DFT results

Within DFT-r2SCAN, tetragonal Au3Ba2Ga4Si (P-4m2) is found to have an absorption cross section per particle volume (C_abs/V) for a small sphere immersed in water, 400 to 700 nm of 19 μm²/μm³ and an absorption cross section per particle volume (C_abs/V) for a small sphere immersed in water, 700 to 1350 nm of 4.9 μm²/μm³.